First-principles data

crystal; system; theory; remark; initial-state Si 2p BE with the defect minus that without it, for one atom 3.7 Å from the defect center [eV]; initial-state C 1s BE with the defect minus that without it, for one atom 3.8 Å from the defect center [eV]; initial-state O 1s BE with the defect minus that without it, for one atom 3.9 Å from the defect center [eV]; initial-state O 1s BE with the defect minus that without it, for one atom 4.1 Å from the defect center [eV]
4H-SiC(11-20) with an overlayer of SiO2; "O vacancy (charge +2; 2.0 Å into the amorphous SiO2 from the interface; nearest its centre are O at 1.4 Å, Si at 1.8 Å and Si at 2.3 Å) in a stack"; PBEsol on HSE06 geometries; "atoms' shifts narrowly missed their lab check; one small model of the interface; atoms move off their sites"; 0.87; 1.09; 1.63; 0.59